Relaxed structures from a DFT study of the As vacancy at the As core of the perfect 60° dislocation in GaAs (F-43m)

They can include metastable forms and reference structures, such as a clean host or a free molecule. Learned potentials proposed many of the starting structures, and made any amorphous part.

The defect in the perfect supercell (As287Ga288, charge +1), relaxed in r2SCAN:
575
Lattice="20.8284 -19.6372 0 20.8284 19.6372 0 0 0 16.0337" pbc="T T T"
As 20.821 -17.187 -0.001
Ga 23.138 -16.367 -0.001
As 16.202 -13.909 -0.001
As 23.142 -13.911 -0.001
Ga 18.516 -13.091 -0.001
Ga 25.456 -13.093 0
As 11.572 -10.636 0
As 18.517 -10.637 -0.001
As 25.46 -10.636 -0.001
Ga 13.887 -9.818 0
Ga 20.83 -9.818 -0.001
Ga 27.774 -9.819 0.002
As 13.887 -7.363 0
As 20.832 -7.363 -0.001
Ga 30.09 -6.551 0.013
Ga 9.257 -6.546 0
Ga 16.201 -6.545 0
Ga 23.145 -6.544 0
As 9.254 -4.092 0
As 16.201 -4.09 0
As 23.15 -4.09 -0.001
Ga 4.621 -3.274 -0.001
Ga 11.57 -3.274 0
Ga 18.516 -3.272 0
Ga 25.462 -3.268 -0.001
As 4.623 -0.82 -0.001
As 11.569 -0.819 0
As 18.513 -0.817 0
As 25.455 -0.815 0
Ga 6.939 -0.002 -0.001
Ga 13.884 -0.002 0
Ga 20.826 0.002 0
Ga 27.763 0.009 0.001
As 6.94 2.454 0
As 13.884 2.454 0
As 20.827 2.456 0
As 27.77 2.459 0.001
As 34.717 2.459 -0.001
Ga 9.254 3.269 -0.001
Ga 16.198 3.272 0
Ga 23.14 3.276 0.001
Ga 30.084 3.276 0
As 9.255 5.727 0
As 16.199 5.729 0
As 23.142 5.729 0
As 30.087 5.729 0.001
Ga 11.569 6.539 -0.001
Ga 18.514 6.546 0
Ga 25.456 6.548 0.001
Ga 32.401 6.548 0.001
As 11.57 9.001 0.003
As 18.514 9.001 -0.001
As 25.456 9.001 0
Ga 20.829 9.82 0
Ga 27.771 9.818 0
As 13.905 12.289 0.021
As 20.825 12.274 0
As 27.77 12.273 0
Ga 16.22 13.12 0.003
Ga 23.14 13.091 -0.001
Ga 32.401 -3.216 0.079
Ga 19.671 -16.363 2.005
As 19.672 -13.909 2.004
As 26.611 -13.912 2.004
Ga 15.046 -13.091 2.004
Ga 21.987 -13.091 2.004
As 15.045 -10.637 2.004
As 21.988 -10.636 2.003
As 28.925 -10.641 2.006
Ga 10.415 -9.818 2.005
Ga 17.359 -9.818 2.004
Ga 24.302 -9.818 2.004
As 10.414 -7.364 2.005
As 17.36 -7.363 2.004
As 24.306 -7.363 2.002
As 31.238 -7.371 2.012
Ga 33.544 -6.555 2.016
Ga 12.729 -6.546 2.005
Ga 19.674 -6.545 2.004
Ga 26.619 -6.545 2.005
As 5.779 -4.092 2.003
As 12.728 -4.091 2.005
As 19.676 -4.09 2.004
As 26.635 -4.091 1.994
As 33.586 -4.101 2.008
Ga 8.095 -3.274 2.004
Ga 15.043 -3.273 2.005
Ga 21.989 -3.271 2.004
Ga 28.951 -3.263 2.005
Ga 35.902 -3.273 1.992
As 1.147 -0.82 2.001
As 8.096 -0.819 2.004
As 15.042 -0.818 2.005
As 21.985 -0.817 2.005
As 28.93 -0.815 2.001
As 35.87 -0.819 2.002
Ga 3.464 -0.003 2.002
Ga 10.411 -0.002 2.004
Ga 17.355 0 2.005
Ga 24.297 0.004 2.005
Ga 31.238 -0.002 2.017
Ga 38.183 0.003 2.006
As 3.466 2.452 2.003
As 10.411 2.454 2.004
As 17.355 2.456 2.005
As 24.299 2.457 2.005
As 31.249 2.452 1.999
As 38.185 2.456 2.004
Ga 5.781 3.269 2.004
Ga 12.726 3.27 2.003
Ga 19.669 3.274 2.005
Ga 26.611 3.277 2.005
Ga 33.562 3.275 2.004
As 12.726 5.728 2.004
As 19.67 5.729 2.005
As 26.614 5.729 2.005
As 33.559 5.728 2.004
Ga 8.096 6.54 2.005
Ga 15.039 6.548 2.001
Ga 21.984 6.547 2.005
Ga 28.928 6.546 2.005
As 15.041 9.009 2.004
As 21.984 9.001 2.005
As 28.929 9 2.005
Ga 10.409 9.809 2.01
Ga 17.358 9.822 2.001
Ga 24.299 9.819 2.005
As 17.356 12.277 2.004
As 24.297 12.274 2.004
Ga 19.67 13.096 2.003
Ga 26.612 13.09 2.004
As 19.632 15.548 1.982
Ga 21.959 16.363 1.993
As 20.827 -17.182 4.008
Ga 23.141 -16.365 4.008
As 16.202 -13.907 4.008
As 23.142 -13.91 4.008
Ga 18.517 -13.089 4.008
Ga 25.455 -13.094 4.009
As 11.573 -10.637 4.008
As 18.517 -10.635 4.008
As 25.456 -10.639 4.009
Ga 13.888 -9.818 4.008
Ga 20.831 -9.817 4.008
Ga 27.768 -9.823 4.01
As 13.887 -7.364 4.008
As 20.833 -7.362 4.007
As 27.77 -7.367 4.01
Ga 30.08 -6.55 4.015
Ga 9.256 -6.546 4.009
Ga 16.202 -6.545 4.009
Ga 23.147 -6.545 4.007
As 9.252 -4.092 4.009
As 16.203 -4.09 4.009
As 23.155 -4.09 4.005
As 30.089 -4.095 4.01
As 37.029 -4.09 4.009
Ga 4.616 -3.274 4.004
Ga 11.568 -3.274 4.009
Ga 18.518 -3.271 4.01
Ga 25.47 -3.269 4.005
Ga 32.39 -3.261 4.016
As 4.622 -0.82 4.007
As 11.568 -0.819 4.008
As 18.514 -0.816 4.009
As 25.459 -0.817 4.007
As 32.407 -0.814 4.012
As 39.341 -0.817 4.008
Ga -0.002 0.001 4.008
Ga 6.937 -0.003 4.008
Ga 13.883 -0.001 4.008
Ga 20.828 0.002 4.009
Ga 27.769 0.004 4.011
Ga 34.724 0.006 4.007
As 6.938 2.452 4.008
As 13.883 2.455 4.008
As 20.827 2.456 4.009
As 27.773 2.455 4.007
As 34.717 2.458 4.009
Ga 9.253 3.268 4.008
Ga 16.196 3.274 4.007
Ga 23.141 3.275 4.01
Ga 30.087 3.271 4.007
Ga 37.032 3.277 4.008
As 9.254 5.724 4.009
As 16.197 5.732 4.007
As 23.141 5.729 4.01
As 30.089 5.725 4.007
Ga 11.568 6.54 4.009
Ga 18.512 6.548 4.008
Ga 25.456 6.547 4.01
Ga 32.402 6.547 4.008
As 11.57 8.997 4.01
As 18.511 9.003 4.007
As 25.456 9.001 4.009
Ga 13.882 9.818 4.011
Ga 20.826 9.821 4.007
Ga 27.771 9.818 4.01
As 13.888 12.274 4.01
As 20.825 12.276 4.007
As 27.769 12.272 4.009
Ga 16.204 13.095 4.008
Ga 23.14 13.093 4.007
As 23.125 15.547 4
Ga 18.514 16.367 4.006
Ga 19.673 -16.362 6.013
As 19.672 -13.909 6.013
As 26.612 -13.912 6.013
Ga 15.046 -13.089 6.013
Ga 21.986 -13.091 6.013
As 15.046 -10.635 6.013
As 21.986 -10.637 6.013
As 28.926 -10.64 6.013
Ga 10.415 -9.819 6.013
Ga 17.36 -9.817 6.013
Ga 24.299 -9.82 6.013
As 10.414 -7.364 6.013
As 17.361 -7.362 6.013
As 24.3 -7.365 6.013
As 31.243 -7.368 6.013
Ga 12.729 -6.546 6.013
Ga 19.676 -6.544 6.013
Ga 26.612 -6.547 6.013
Ga 33.554 -6.548 6.012
As 5.772 -4.091 6.012
As 12.728 -4.091 6.013
As 19.681 -4.089 6.013
As 26.619 -4.092 6.013
As 33.563 -4.093 6.014
Ga 8.09 -3.275 6.013
Ga 15.043 -3.273 6.013
Ga 21.997 -3.271 6.013
Ga 28.926 -3.267 6.014
Ga 35.875 -3.265 6.011
As 1.153 -0.818 6.013
As 8.094 -0.82 6.013
As 15.041 -0.818 6.013
As 21.988 -0.817 6.013
As 28.93 -0.816 6.013
As 35.873 -0.814 6.013
Ga 3.468 -0.001 6.013
Ga 10.409 -0.003 6.013
Ga 17.355 0.002 6.013
Ga 24.3 0.001 6.013
Ga 31.24 0.005 6.015
Ga 38.189 0.004 6.013
As 3.469 2.453 6.013
As 10.41 2.452 6.013
As 17.354 2.459 6.013
As 24.301 2.455 6.013
As 31.246 2.456 6.013
As 38.186 2.457 6.013
Ga 5.783 3.27 6.013
Ga 12.724 3.269 6.013
Ga 19.669 3.275 6.013
Ga 26.614 3.273 6.013
Ga 33.561 3.276 6.013
As 12.726 5.725 6.013
As 19.668 5.73 6.013
As 26.615 5.727 6.013
As 33.56 5.729 6.013
Ga 8.097 6.541 6.013
Ga 15.039 6.545 6.013
Ga 21.983 6.548 6.013
Ga 28.93 6.542 6.013
As 15.042 9.001 6.013
As 21.982 9.003 6.013
As 28.93 8.997 6.013
Ga 10.41 9.813 6.012
Ga 17.356 9.819 6.012
Ga 24.297 9.821 6.013
As 17.356 12.273 6.012
As 24.296 12.275 6.012
Ga 19.671 13.094 6.012
Ga 26.611 13.091 6.013
As 19.668 15.547 6.012
Ga 21.982 16.365 6.012
As 20.827 -17.182 8.017
Ga 23.141 -16.365 8.017
As 16.202 -13.907 8.017
As 23.142 -13.91 8.017
Ga 18.517 -13.089 8.017
Ga 25.455 -13.094 8.017
As 11.573 -10.637 8.017
As 18.517 -10.635 8.017
As 25.456 -10.639 8.017
Ga 13.888 -9.818 8.017
Ga 20.831 -9.817 8.018
Ga 27.768 -9.823 8.015
As 13.888 -7.364 8.017
As 20.833 -7.362 8.018
As 27.77 -7.367 8.016
Ga 30.08 -6.55 8.011
Ga 9.256 -6.546 8.017
Ga 16.202 -6.545 8.017
Ga 23.146 -6.545 8.018
As 9.252 -4.092 8.016
As 16.203 -4.09 8.016
As 23.155 -4.09 8.021
As 30.09 -4.095 8.017
As 37.03 -4.09 8.013
Ga 4.616 -3.274 8.021
Ga 11.568 -3.274 8.016
Ga 18.518 -3.272 8.016
Ga 25.47 -3.27 8.023
Ga 32.391 -3.261 8.015
As 4.622 -0.82 8.018
As 11.568 -0.819 8.017
As 18.514 -0.817 8.016
As 25.459 -0.817 8.019
As 32.407 -0.814 8.017
As 39.341 -0.817 8.017
Ga -0.002 0.001 8.017
Ga 6.937 -0.003 8.018
Ga 13.883 -0.001 8.017
Ga 20.828 0.001 8.016
Ga 27.77 0.003 8.016
Ga 34.724 0.006 8.019
As 6.938 2.452 8.017
As 13.883 2.455 8.017
As 20.827 2.456 8.016
As 27.773 2.455 8.019
As 34.717 2.457 8.017
Ga 9.253 3.268 8.017
Ga 16.196 3.275 8.018
Ga 23.141 3.275 8.016
Ga 30.088 3.269 8.02
Ga 37.032 3.277 8.017
As 9.254 5.724 8.017
As 16.197 5.732 8.018
As 23.142 5.729 8.016
As 30.089 5.724 8.02
Ga 11.568 6.54 8.016
Ga 18.512 6.547 8.018
Ga 25.456 6.547 8.016
Ga 32.402 6.547 8.017
As 11.57 8.997 8.015
As 18.511 9.003 8.018
As 25.456 9.001 8.016
Ga 13.882 9.817 8.015
Ga 20.827 9.821 8.018
Ga 27.771 9.818 8.016
As 13.889 12.273 8.014
As 20.825 12.276 8.018
As 27.769 12.273 8.016
Ga 16.204 13.095 8.015
Ga 23.14 13.093 8.018
As 23.125 15.547 8.024
Ga 18.515 16.367 8.017
Ga 19.671 -16.364 10.021
As 19.672 -13.909 10.022
As 26.611 -13.912 10.021
Ga 15.045 -13.091 10.022
Ga 21.987 -13.091 10.021
As 15.045 -10.637 10.022
As 21.988 -10.636 10.022
As 28.926 -10.64 10.02
Ga 10.415 -9.818 10.021
Ga 17.359 -9.818 10.021
Ga 24.302 -9.818 10.021
As 10.414 -7.364 10.021
As 17.36 -7.364 10.021
As 24.305 -7.363 10.023
As 31.239 -7.37 10.014
Ga 33.545 -6.553 10.007
Ga 12.729 -6.546 10.021
Ga 19.674 -6.545 10.021
Ga 26.618 -6.545 10.021
As 5.779 -4.092 10.022
As 12.728 -4.091 10.02
As 19.676 -4.09 10.021
As 26.637 -4.091 10.033
As 33.586 -4.101 10.022
Ga 8.095 -3.274 10.021
Ga 15.043 -3.273 10.02
Ga 21.989 -3.271 10.022
Ga 28.954 -3.263 10.023
Ga 35.902 -3.274 10.029
As 1.147 -0.82 10.024
As 8.096 -0.819 10.021
As 15.042 -0.818 10.021
As 21.985 -0.817 10.021
As 28.931 -0.815 10.027
As 35.869 -0.819 10.024
Ga 3.464 -0.003 10.023
Ga 10.411 -0.002 10.021
Ga 17.355 0 10.021
Ga 24.297 0.004 10.021
Ga 31.241 -0.007 10.015
Ga 38.182 0.003 10.019
As 31.249 2.449 10.029
As 3.466 2.452 10.022
As 10.411 2.454 10.021
As 17.355 2.456 10.021
As 24.299 2.457 10.021
As 38.185 2.456 10.021
Ga 5.781 3.269 10.021
Ga 12.726 3.27 10.022
Ga 19.67 3.274 10.021
Ga 26.611 3.277 10.021
Ga 33.562 3.275 10.021
As 12.726 5.728 10.021
As 19.67 5.728 10.021
As 26.614 5.729 10.021
As 33.559 5.728 10.022
Ga 8.096 6.54 10.02
Ga 15.039 6.547 10.024
Ga 21.985 6.547 10.02
Ga 28.928 6.547 10.021
As 15.041 9.009 10.022
As 21.984 9.001 10.02
As 28.929 9 10.021
Ga 10.409 9.81 10.015
Ga 17.358 9.822 10.023
Ga 24.299 9.819 10.021
As 17.357 12.276 10.019
As 24.297 12.274 10.021
Ga 19.671 13.096 10.022
Ga 26.612 13.09 10.021
As 19.633 15.548 10.041
Ga 21.96 16.363 10.031
As 20.821 -17.187 12.026
Ga 23.138 -16.367 12.026
As 16.202 -13.909 12.026
As 23.142 -13.911 12.026
Ga 18.516 -13.091 12.026
Ga 25.456 -13.093 12.025
As 11.572 -10.636 12.025
As 18.517 -10.637 12.026
As 25.46 -10.636 12.026
Ga 13.887 -9.818 12.025
Ga 20.83 -9.818 12.026
Ga 27.774 -9.819 12.023
As 13.887 -7.363 12.025
As 20.832 -7.363 12.026
As 27.778 -7.361 12.027
Ga 9.257 -6.546 12.025
Ga 16.201 -6.545 12.025
Ga 23.145 -6.545 12.025
Ga 30.09 -6.548 12.012
As 9.254 -4.092 12.025
As 16.201 -4.09 12.025
As 23.15 -4.09 12.026
Ga 4.621 -3.274 12.026
Ga 11.57 -3.274 12.025
Ga 18.516 -3.272 12.025
Ga 25.462 -3.268 12.026
Ga 32.426 -3.234 11.98
As 4.623 -0.82 12.026
As 11.569 -0.819 12.025
As 18.513 -0.817 12.025
As 25.455 -0.815 12.025
As 32.422 -0.803 12.047
As 39.326 -0.823 12.026
Ga 6.939 -0.002 12.026
Ga 13.884 -0.002 12.025
Ga 20.826 0.002 12.025
Ga 27.764 0.009 12.025
Ga 34.741 0.012 12.042
Ga 41.646 -0.004 12.028
As 6.94 2.454 12.025
As 13.884 2.454 12.025
As 20.827 2.456 12.025
As 27.77 2.459 12.026
As 34.717 2.461 12.026
Ga 9.254 3.27 12.026
Ga 16.198 3.272 12.025
Ga 23.14 3.276 12.025
Ga 30.084 3.277 12.027
Ga 37.032 3.274 12.027
As 9.255 5.727 12.025
As 16.199 5.729 12.025
As 23.142 5.729 12.025
As 30.087 5.729 12.025
Ga 11.57 6.539 12.026
Ga 18.514 6.546 12.025
Ga 25.456 6.548 12.025
Ga 32.401 6.548 12.025
As 11.57 9.002 12.022
As 18.514 9.001 12.025
As 25.456 9.001 12.025
Ga 13.882 9.808 12.033
Ga 20.829 9.819 12.025
Ga 27.771 9.818 12.025
As 13.905 12.291 12.003
As 20.826 12.273 12.025
As 27.77 12.273 12.025
Ga 16.221 13.119 12.02
Ga 23.14 13.091 12.026
As 23.131 15.545 12.027
As 30.132 -4.094 12.057
As 36.936 -4.079 12.091
Ga 18.456 16.364 12.054
Ga 19.655 -16.382 14.029
As 19.665 -13.922 14.029
As 26.618 -13.904 14.029
Ga 15.045 -13.089 14.03
Ga 21.98 -13.099 14.029
As 15.045 -10.636 14.03
As 21.985 -10.641 14.029
As 28.938 -10.622 14.029
Ga 10.415 -9.818 14.029
Ga 17.359 -9.818 14.03
Ga 24.299 -9.821 14.029
As 10.414 -7.364 14.03
As 17.359 -7.363 14.03
As 24.303 -7.365 14.03
As 31.256 -7.325 14.029
Ga 33.598 -6.65 14.029
Ga 12.729 -6.546 14.03
Ga 19.673 -6.544 14.03
Ga 26.616 -6.545 14.029
As 5.78 -4.092 14.029
As 12.728 -4.091 14.03
As 19.675 -4.09 14.03
As 26.623 -4.09 14.029
Ga 35.442 -3.41 14.02
Ga 8.096 -3.275 14.029
Ga 15.043 -3.273 14.03
Ga 21.989 -3.27 14.03
Ga 28.929 -3.258 14.028
As 35.822 -0.913 14.028
As 1.15 -0.819 14.029
As 8.096 -0.82 14.029
As 15.042 -0.818 14.03
As 21.985 -0.816 14.03
As 28.922 -0.811 14.03
Ga 3.467 0 14.029
Ga 10.411 -0.003 14.029
Ga 17.355 0 14.03
Ga 24.296 0.005 14.03
Ga 31.226 0.012 14.029
Ga 38.147 -0.047 14.029
As 38.164 2.423 14.03
As 3.47 2.455 14.029
As 10.412 2.453 14.029
As 17.355 2.456 14.03
As 24.298 2.457 14.03
As 31.246 2.461 14.03
Ga 5.786 3.274 14.029
Ga 12.726 3.268 14.029
Ga 19.669 3.274 14.03
Ga 26.61 3.277 14.03
Ga 33.562 3.278 14.03
As 12.727 5.726 14.029
As 19.67 5.728 14.029
As 26.613 5.73 14.03
As 33.558 5.73 14.03
Ga 8.106 6.55 14.029
Ga 15.041 6.54 14.029
Ga 21.985 6.547 14.03
Ga 28.928 6.547 14.03
As 15.047 9.001 14.029
As 21.985 9.001 14.029
As 28.929 9 14.03
Ga 10.433 9.82 14.029
Ga 17.363 9.823 14.029
Ga 24.299 9.819 14.029
As 17.353 12.276 14.028
As 24.298 12.273 14.029
Ga 19.669 13.089 14.029
Ga 26.613 13.091 14.029
As 19.652 15.543 14.029
Ga 21.972 16.364 14.029
As 27.777 -7.361 16.031
As 30.124 -4.095 16.004
As 36.931 -4.077 15.96
As 32.419 -0.792 16.018
As 39.325 -0.823 16.032
Ga 34.744 0.01 16.017
Ga 41.646 -0.004 16.031
Ga 37.031 3.275 16.032
Ga 13.881 9.807 16.025
As 23.131 15.545 16.032
Ga 18.453 16.364 16.002
